First-principles data

Within optB88-vdW//rev-vdW-DF2, the reaction HCOOH* + F* → HCOO* + HF* on Mo(321) precovered with 10.8 F per nm² (1.11 nm² cell) (remark: the same calculation in rev-vdW-DF2 missed its lab check on clean surfaces' barriers; it binds differently on the clean surface) is found to have an E_TS(covered) − E_TS(clean), both relative to the gas phase of 2.36 eV. the elementary step CH3CH2OH* ⟶ CH3CH2O* + H* on a Ru(0001) surface precovered with 2,4-dimethylpentadienyl (C7H11) at 1.3 nm⁻² (1.59 nm² cell, dmpd: 2,4-dimethylpentadienyl) was studied in r²SCAN+rVV10//rev-vdW-DF2 (remark: the same calculation in rev-vdW-DF2 missed its lab check on clean surfaces' barriers; the clean surface's cell may differ in width), where its E_TS(covered) − E_TS(clean), both relative to the gas phase equals 0.02 eV. the reaction CH3CH(CH3)OH* → CH3C(CH3)OH* + H* on Rh(111) precovered with 3.0 CH2CHCH2 per nm² (1.01 nm² cell) was studied in optB88-vdW//rev-vdW-DF2 (remark: the same calculation in rev-vdW-DF2 missed its lab check on clean surfaces' barriers; it binds differently on the clean surface), where its E_TS(covered) − E_TS(clean), both relative to the gas phase equals 0.41 eV.